trigonal BaPdSbO6 (P312, trigonal) by r²SCAN => D(E) averaged from about 0.4 eV below to about 0.4 eV above EF 0.610 states/eV per atom